Within PBEsol, cubic thulium dihydride (111) [Fm-3m] is found to have a surface energy per unit area of 0.98 J/m^2.
Within r²SCAN, zinc-blende CdTe [F-43m] is found to have a calculated Kane energy parameter of the lowest vertical band-to-band transition of 12.53 eV.
Within r²SCAN, rhombohedral Ti2B2N [R-3m] is found to have a magnetic moment per atom of 0.00 μB/atom.
triclinic Ge4MoO11 [P-1] was studied in r²SCAN, where its bulk elastic modulus equals 197 GPa.